r2SCAN predicts that La2MgO6Ti (#148) has an electron density of states mass of 7.4 m_e, an effective density of conduction states at 300 K of 5e+20 per cm³, a distance to the next conduction band of 0.09 eV, a hole mass of 1.6 m_e, a hole density of states mass of 1.8 m_e and an effective density of valence states at 300 K of 6e+19 per cm³. r2SCAN predicts that La3Si5 (#190) has a states at the Fermi level of 0.35 per eV per atom. r2SCAN predicts that ThGeSe (I4/mmm) has a mean Bader charge (Th) of 1.96 e, a mean Bader charge (Ge) of -0.75 e and a mean Bader charge (Se) of -1.21 e. r²SCAN+rVV10 shifted to the HSE06 gap predicts that AsBiK4Na2 (#187) has a refractive index at 589 nm (across c) of 3.57 and a refractive index at 589 nm (along c) of 3.21. r2SCAN predicts that Ag4Zn (#87) has a field gradient Vzz (Ag) of 1.08 ×10²¹ V/m², a field gradient's asymmetry (Ag) of 0.82, a field gradient Vzz (Zn) of 0.28 ×10²¹ V/m², a field gradient's asymmetry (Zn) of 0.00, a quadrupole coupling size (Zn) of 0.823 MHz and a highest NQR line (Zn) of 0.247 MHz. r²SCAN+U predicts that La4O22Si4V5 (#2) has an other spins edge below the valence band top of 2.31 eV and an other spins edge above the conduction band bottom of 0.68 eV. r2SCAN gives IrRh4Zn (#47) a bulk modulus of 263 GPa. r²SCAN+rVV10 gives Ba2SrGa2As4 (C2/m) a distance to the next valence band of 0.45 eV. r2SCAN predicts that Al3Co2La3 (#12) (remark: metallic, and in good metals electrons carry most of the heat) has a bulk over shear modulus of 2.04, a longitudinal sound speed of 4.31 km/s, a transverse sound speed of 2.34 km/s, a mean sound speed of 2.61 km/s, a Debye temperature of 277 K and a minimum lattice thermal conductivity of 0.63 W/(m K). r2SCAN gives Li3Pu2S6Zr (#12) a net magnetic moment of 0.92 μB/atom. r2SCAN predicts that Zn6InGa6 (Immm) has a unscreened plasma energy of free electrons of 7.88 eV, a least unscreened plasma energy over polarisations of 7.05 eV, a lowest plasmon of 13.11 eV, a plasmonic quality −ε1/ε2 at 633 nm of 1.9, a sunlight absorbed by an opaque piece of 11 % and a daylight through a 10 nm film of 9 %. r2SCAN gives In4Mg5Sn2 (#55) a nearest neighbours (In–Sn) of 3.03 Å, a nearest neighbours (Mg–Sn) of 3.04 Å and a nearest neighbours (Mg–In) of 3.10 Å.